Q: What does DFT (r2SCAN) give for P incorporated on the Si sublattice (P_Si) (site 4 of 5) in Mo3Si5C8 (R3m, No. 160) (20% P)?
A: The average DOS within approximately ±0.4 eV of the Fermi level is 0.418 states/eV per atom.

Task: estimate the DFT (r2SCAN) result for a neutral La-on-Rh antisite in La4Rh3 (I-43d) (28-atom cell).
Answer: mean radial displacement of the defect's first coordination shell (positive outward) 0.268 Å and maximum change in position of a host atom 1.516 Å

Task: estimate the DFT (PBEsol) result for a film, in (110) orientation, of intermetallic ScPt2In (about 7 Å thick, with Cd for the outermost In).
Answer: calculated E_g 0.00 eV

Q: What does DFT (r2SCAN) give for Fe incorporated on the Zn sublattice (Fe_Zn) (site 1 of 3) in CdZn5Se6 (cadmium zinc selenide) (C222, No. 21) (1 in 10)?
A: The unit-cell edge length a is 5.735 Å, the unit-cell parameter b is 17.18 Å, the cell parameter along the c axis is 5.773 Å, the ⟨d_NN⟩ (dopant site, 4-fold coordination) is 2.461 Å and the change in average atomic volume is 0.141 %.

Task: estimate the PET-OMat-S (machine-learned potential) result for intermetallic Hf4RhPd (Cmmm, No. 65).
Answer: formation energy from the elements -0.57 eV/atom

Task: estimate the mBEEF result for intermetallic Ba3Mg3In2Ga (P-62m, No. 189).
Answer: V/N 32.8 A^3/atom

Task: estimate the DFT (r2SCAN) result for Ca3Ag2F8 (P2/m).
Answer: CBM effective mass 0.98 mₑ

Q: What does r2SCAN+D3(BJ) give for a neutral Sc vacancy (Vac_Sc) (site 1 of 2) in Sc2ZnVO6 (scandium zinc vanadium oxide) (P1, No. 1) (30-atom cell)?
A: The net magnetic moment of the simulation cell (spin only) is 0.000 μB and the largest local magnetic moment (spin contribution) is 0.000 μB.

Task: estimate the DFT (r2SCAN) result for CsK2OCl (P4/mbm) (remark: doubtful).
Answer: harmonic average of the effective mass of holes over crystal directions 0.967 mₑ

Task: estimate the WC result for CaAuAl (Pnma).
Answer: average DOS within approximately ±0.4 eV of the Fermi level 0.451 states/eV per atom

Task: estimate the DFT (PBEsol) result for N incorporated on the C sublattice (N_C) (site 2 of 2) in beta-diniobium carbide (1 in 9).
Answer: substitution energy -1.65 eV

Q: What does r2SCAN+rVV10 give for the (010) surface of Mn2HfWO8 (manganese hafnium tungsten oxide) (Cmmm, No. 65) (7.0 Å film) (remark: not the ground state)?
A: The electron affinity χ is 5.55 eV.

Q: What does hybrid DFT (HSE06) give for a neutral Zn vacancy (V_Zn) in intermetallic RhPt2Zn4 (I4/mmm, No. 139) (28-atom cell)?
A: The average DOS within approximately ±0.4 eV of the Fermi level is 0.215 states/eV per atom.

Task: estimate the r2SCAN+D3(BJ) result for ZrSeTe (Cm, No. 8).
Answer: mean layer spacing 6.542 Å

Q: What does rVV10 give for Ir incorporated on the Si sublattice (Ir_Si) in orthorhombic silicon diselenide (1 in 12)?
A: The calculated width of the largest electronic gap close to E_F is 0.637 eV and the calculated HOMO-LUMO gap is 0.289 eV.
When undoped SiSe2 (phase not stated) is measured, the band gap is 2.4 eV.

Task: estimate the MN12-SX result for Si incorporated on the Pb sublattice (Si_Pb) (6-fold site) in red lead (Pb3O4) (1 in 12).
Answer: calculated width of the largest electronic gap close to E_F 2.179 eV and calculated HOMO-LUMO gap 2.179 eV
In the lab, undoped Pb3O4 (red lead, P42/mbc) shows a band gap of 2.14 eV.

Q: What does HSEsol give for LaHS2 (P21/m, No. 11)?
A: The CBM effective mass is 1.53 mₑ.

Task: estimate the SevenNet-l3i5+D3(BJ) (machine-learned potential) result for CsKNiCl5 (cesium potassium nickel chloride) (Imm2, No. 44) (remark: doubtful: the cell and its end members may not have kept one structure).
Answer: mixing enthalpy with respect to I4mm K2NiCl5 and I4mm Cs2NiCl5 11.90 meV per atom

Task: estimate the PET-OMat-S (machine-learned potential) result for neutral Al on the Fe site (Al_Fe) in NaFeAlH6 (sodium iron aluminum hydride) (P312, No. 149) (72-atom cell, from the pure elements).
Answer: E_form 0.76 eV

Q: What does PET-MAD-S 1.6 (machine-learned potential) give for a substitutional Sr dopant (Sr_Ti) (11-fold site) in Ti (titanium) (P6/mmm, No. 191) (1 in 36)?
A: The substitution energy is 3.19 eV.

Task: estimate the MACE-MPA-0 (machine-learned potential) result for a neutral Ga vacancy (site 1 of 3) in Sc2In3Ga3N8 (Cm) (32-atom cell, from the pure elements) (remark: doubtful: the cell, or its vacuum, may be too small for this result).
Answer: E_form 4.84 eV

Q: What does PBEsol+DMFT give for Fe2AlGe (iron aluminum germanide) (Fm-3m, No. 225)?
A: The largest long-lived d-shell local moment in the paramagnetic state is 0.249 μB and the maximum instantaneous local moment of a d shell is 1.632 μB.

Task: estimate the hybrid DFT (HSE06) result for half-Heusler ZrPdGe (F-43m, No. 216).
Answer: calculated lowest direct bandgap 1.708 eV

Q: What does PET-MAD-S 1.6 (machine-learned potential) give for CaScPt2Al (I-4m2) (remark: without LO-TO splitting)?
A: The maximum zone-center phonon frequency (no LO-TO splitting) is 309 cm-1.